B3LYP-D4/C-PCM run on third transition state in the aqueous cleavage of the Hf-O bond of Hf(OH)3-OTi(OH)3 (a cluster model of doped or mixed HfO2) by H2O2 (keeping its O-O bond), 3 further explicit waters, etchant at 1 mol/L, a path on which the metal first binds the new group; at this point: 2 H transfers finished: d(Hf–O) for the bond to the leaving group = 2.206 Å, magnitude of the unstable-mode frequency = 802 cm^-1